Computed values

We ran ωB97M-V/SMD//B3LYP-D4 with 12 explicit outer waters on the aqueous [Ba(H2O)9]²⁺ ion (tricapped trigonal prismatic, singlet) and found that its average total charge on the outer waters (IAO analysis) is 0.46 e.